Simulation summary

compound & case & functional & remark & result \\
\hline
dimerized Si(100)-(2×1) surface saturated with one Cl atom per dimer atom & reaction PCl3 → PCl2* + Cl* (opening one of the surface's Si-Si bonds), 1.18 nm² supercell & optB88-vdW//r²SCAN+rVV10 & r2SCAN+rVV10 missed its lab check on barriers & activation barrier (from the adsorbed state) 2.19 eV; transition-state energy (relative to the separated reactants) 1.79 eV \\
methyl-terminated OSG (SiCOH) with Me/Si ≈ 0.67 (Si$_{27}$C$_{18}$O$_{45}$H$_{54}$ cell) & reaction Si-CH3 + HF → Si-F + CH4 of one molecule with one Si-CH3 bond, at the bond site of the lowest-energy saddle point identified & rev-vdW-DF2 on r²SCAN+rVV10 geometries & barely checked against measurements; the glass is a bond-switching model; probably about 0.2 eV too low, to judge by coupled cluster on molecules & activation barrier (from the molecule's lowest state beside the bond) 1.67 eV \\
otherwise clean Si0.5Ge0.5(001)-2×1, strained to the lattice of Si (−2.0%) & reaction SiH2CH3* → SiH2* + CH3* (decomposition of an adsorbed fragment; the group's CH3 moves to a surface Si atom that is three or more bonds from its site, and its Si atom bonds to a surface Ge atom that is two bonds from its site) at the two atoms of one dimer (Si-SiH2CH3 and Si-H), 2.36 nm² cell & RPBE//r²SCAN+rVV10 & r2SCAN+rVV10 missed its lab check on barriers; a state with two lone dangling bonds may have a lower, spin-polarized form; one random arrangement of the alloy & activation barrier (from the start of the path) 1.42 eV; reverse barrier 1.13 eV \\
a-SiO$_{2}$ with 4.1 OH/nm² & etch step (*O)Si(OH)3 + H2O(g) → *OH + Si(OH)4(g) (H2O breaking the last Si-O back bond, with a neighbouring group of the surface as the proton's relay; once the site has reacted with 1 H2O), Si site with initial Si–O bond lengths of 1.61, 1.62, 1.63 and 1.64 Å, cell area 1.45 nm² & HSE06-D3(BJ)//r²SCAN+rVV10 & r2SCAN+rVV10 missed its lab check on barriers; one patch of a glass that a learned potential made; one site of one small amorphous model; the surface is metastable, as it has a lower form & activation barrier (from the adsorbed state) 1.30 eV; transition-state energy (relative to the separated reactants) 0.71 eV; reverse barrier (from the adsorbed products) 1.18 eV; overall barrier (largest rise from any state to a later one, desorption included) 1.44 eV \\
a-HfO$_{2}$ (6.7 OH/nm²) & reaction SiMe2(nBu)(NMe2) → SiMe2(nBu)* + NMe2* (SiMe2(nBu)(NMe2) = butyl(dimethylamino)dimethylsilane), 1.19 nm² supercell & rev-vdW-DF2//r²SCAN+rVV10 & r2SCAN+rVV10 missed its lab check on barriers; a lower path may exist; crowded by its periodic images; one patch of a glass that a learned potential made & activation barrier (from the adsorbed state) 1.68 eV \\
chlorinated rutile TiO$_{2}$(110) (2.6 terminal Cl/nm², 2.6 bridging Cl/nm²) & etch step *TiCl2 + *O + HF(g) + HF(g) → *TiCl2-F + *O-H + HF(g) (HF splitting its H-F bond over TiCl2 and O, with a second HF as the proton's relay), initial-state bond distances from one Ti at the site: 1.83, 1.84, 1.96 and 2.01 Å to O, 2.47 and 2.50 Å to Cl, surface cell of 1.15 nm² & rev-vdW-DF2//r²SCAN+rVV10 & not checked against measurements; a barrierless path may exist; a higher saddle may lie on the way; includes the strain of a crowded layer; sensitive to the slab's thickness; the barrier may be largely the molecule's release from another site; the saddle covers only a later part of the step & activation barrier (from the adsorbed state) 1.48 eV; transition-state energy (relative to the separated reactants) -0.11 eV \\
AlN(10-10), with one NH2 on each top Al and one H on each top N & reaction N-AlMe(OiPr)* + H → N-Al(OiPr)(CH2)* + H2 (hydrogen abstraction by a radical; following N-H* + AlMe2(OiPr) → N-AlMe(OiPr)* + CH4; the grafted Al is bonded to one N and one NH2 of the surface), 0.93 nm² cell & HSE06-D3(BJ)//r²SCAN+rVV10 & not checked against measurements & activation barrier (from the adsorbed state) 0.35 eV; transition-state energy (relative to the separated reactants) 0.20 eV; reverse barrier (from the adsorbed products) 0.40 eV \\
bare Cu(111) surface & reaction OctSH → SH* + C8H17* (OctSH = 1-octanethiol), 1.48 nm² supercell & RPBE//r²SCAN+rVV10 & r2SCAN+rVV10 missed its lab check on barriers & activation barrier (from the adsorbed state) 1.08 eV; transition-state energy (relative to the separated reactants) 1.61 eV \\